We ran hybrid DFT (HSE06) on Ca2AgIn5 (space group I4/mmm) and found that its electronic DOS in a window of about ±0.4 eV centered on the Fermi energy is 0.401 states/eV per atom.
We ran rev-vdW-DF2 on an I substitutional on Te (I_Te) (site 2 of 2) in mitrofanovite Pt3Te4 (1 in 16) and found that its electronic DOS in a window of about ±0.4 eV centered on the Fermi energy is 0.349 states/eV per atom.
We ran DFT (r2SCAN) on Pt4Se3S (space group Pm-3m) and found that its D_calc is 12.41 g/cc, its mean nearest-neighbour distance is 2.599 Å, its a is 5.198 Å, its mean bond length at the S site for 6-fold coordination is 2.599 Å and its mean bond length at the Se site for 6-fold coordination is 2.599 Å.
We ran hybrid DFT (HSE06) on a (10-10)-oriented surface of Bi2PdY6 (space group P-62m) (14.5 Å film) and found that its work function Φ is 2.9 eV.
We ran DFT-PBEsol on a neutral Nb antisite on the Br site (Nb_Br) (site 1 of 3) in Nb2Cs5S4Br9 (space group Immm) (40-atom cell) (remark: doubtful: two programs disagree under PBEsol) and found that its maximum atom-resolved spin moment is 4.399 Bohr magnetons.
We ran hybrid DFT (HSE06) on the (11-20) surface of CoNiCu2 (space group R3m) (5.0 Å film) and found that its total magnetic moment per atom is 0.8 μB/atom.
We ran SevenNet-l3i5 (machine-learned potential) on Bi2O2Te (space group I4/mmm) and found that its volume is 21 A^3/atom.
When Hf3NaO6 (space group Cm) is calculated with vdW-DF, the electronic DOS in a window of about ±0.4 eV centered on the Fermi energy is 0.312 states/eV per atom.
When a Pd substitutional on Mg (Pd_Mg) in Al2MgO4 (space group I41/amd) (1 in 4) is calculated with LAK, the M_tot per cell is 2 Bohr magnetons and the maximum atom-resolved spin moment is 1.303 Bohr magnetons.
When the (100) surface of LaAgOSe (space group P4/nmm) (10.2 Å film) is calculated with DFT (r2SCAN), the surface energy per unit area is 0.9 J/m².
We ran hybrid DFT (HSE06) on a neutral Ni vacancy (14-fold site) in RuPt2Ni2Al5 (space group P4mm) (40-atom cell) and found that its electronic DOS in a window of about ±0.4 eV centered on the Fermi energy is 0.279 states/eV per atom.
When a (11-20)-oriented surface of GaCr2C (space group R-3m) (4.3 Å film) is calculated with DFT (r2SCAN), the electronic DOS in a window of about ±0.2 eV centered on the Fermi energy is 0.685 states/eV per atom, the spin polarization around the Fermi energy is 21.45 % and the maximum atom-resolved spin moment is 2.032 Bohr magnetons.
We ran DFT-PBEsol on Y3AsSb2 (space group Fmmm) and found that its Debye temperature from elastic wave velocities is 291.4 K.
We ran DFT-PBEsol on a neutral missing Ti atom (v_Ti) (site 3 of 4) in Ti6NbZrSi8 (space group P2/m) (32-atom cell) and found that its electronic DOS in a window of about ±0.4 eV centered on the Fermi energy is 0.613 states/eV per atom.
We ran RPA@r2SCAN on Ta5WSn2 (space group P-4m2) and found that its formation energy is -0.1 eV per atom.
When a (10-10)-oriented surface of BiGa3 (space group P63/mmc) (17.1 Å film) is calculated with DFT-PBEsol (remark: doubtful), the surface energy per unit area is 0.4 J/m².
We ran DFT-PBEsol on the (100) surface of FeCo4 (space group I4/m) (9.4 Å film) and found that its electronic DOS in a window of about ±0.2 eV centered on the Fermi energy is 1.128 states/eV per atom, its spin polarization around the Fermi energy is -70.11 % and its maximum atom-resolved spin moment is 2.800 Bohr magnetons.
We ran DFT (r2SCAN) on Ni substituting for Si (site 3 of 3) in Pd4GeSi3 (space group Pm) (1 in 12) (remark: doubtful: the average over energy may be far from the value at the Fermi level itself, and can even change the other way) and found that its electronic DOS in a window of about ±0.4 eV centered on the Fermi energy is 0.265 states/eV per atom.
When a (100)-cut slab of SnPd2Pt2 (about 9 Å thick ({100} on the underlying tetragonal axes), with Ni for the outermost Pd) is calculated with DFT (r2SCAN), the calculated energy band gap is 0.0 eV.
We ran r2SCAN+D3(BJ) on a 2D sheet of TaOI2 (space group C2/m) (2 layers) and found that its cleaving energy is 0.3 J/m².
When a Cu substitutional on Co (Cu_Co) (site 2 of 2) in Co2CaP2 (space group P3221) (1 in 12) is calculated with HISS, the calculated highest occupied to lowest unoccupied eigenvalue gap is 0.037 eV.
When a neutral missing Y atom (v_Y) (site 3 of 4) in GaScY6N8 (space group P2/m) (32-atom cell) is calculated with r2SCAN+D3(BJ)-ATM (remark: doubtful: the moment doesn't fit the electron count, so bands are partly filled on this k-mesh), the calculated largest spacing between adjacent energy levels near the Fermi level is 1.026 eV and the calculated highest occupied to lowest unoccupied eigenvalue gap is 0.000 eV.
When a neutral missing Al atom (v_Al) (site 3 of 3) in Al5Rh4Ti (space group P4/mmm) (40-atom cell, from the pure elements) is calculated with DFT-PBEsol, the ΔEf is 2.9 eV.
When Cd substituting for Ta in TaB (space group Cmcm) (1 in 14) is calculated with WC, the electronic DOS in a window of about ±0.4 eV centered on the Fermi energy is 0.242 states/eV per atom.
When a neutral S antisite on the P site (S_P) in NiPS (space group Pca21) (24-atom cell) is calculated with rMS-RPBEl, the electronic DOS in a window of about ±0.4 eV centered on the Fermi energy is 0.583 states/eV per atom.
When an As substitutional on Pt (As_Pt) in L10 PtCo (space group P4/mmm) (1 in 16) is calculated with DFT-PBEsol, the substitution energy is 0.4 eV.
We ran DFT (LDA) on ScNi2Cu4 (space group I4/mmm) and found that its electronic DOS in a window of about ±0.2 eV centered on the Fermi energy is 0.565 states/eV per atom.
When a Zn substitutional on In (Zn_In) (site 2 of 2) in BiIn3Te4 (space group Pmmn) (1 in 12) is calculated with DFT (r2SCAN), the electronic DOS in a window of about ±0.4 eV centered on the Fermi energy is 0.412 states/eV per atom.
When GaNiIr2Ti3Si2 (space group Amm2) is calculated with DFT (r2SCAN), the electronic DOS in a window of about ±0.4 eV centered on the Fermi energy is 0.601 states/eV per atom, the Hill shear modulus is 87.87 GPa, the Hill-averaged Young's modulus is 230.2 GPa, the ΔH_mix relative to Ti3Ir2NiGa3 (P-62m) and Ti3Ir2NiSi3 (P-62m) is -11.93 meV atom⁻¹, the ν_VRH is 0.310 and the aggregate compressional wave velocity VP is 5.836 km s⁻¹.
When NiZrSi (space group Pnma) is calculated with MS-PBEl (remark: doubtful: it includes the strain energy of another functional's geometry), the formation energy is -0.9 eV per atom.
When a K substitutional on Zr (K_Zr) (site 1 of 4) in Zr5Te6 (space group P-3m1) (1 in 15) is calculated with DFT (r2SCAN), the electronic DOS in a window of about ±0.4 eV centered on the Fermi energy is 0.662 states/eV per atom.
We ran DFT-PBEsol on Zn2Pt3 (space group R-3m) (remark: without LO-TO splitting) and found that its ω_max(Γ) is 240 cm⁻¹.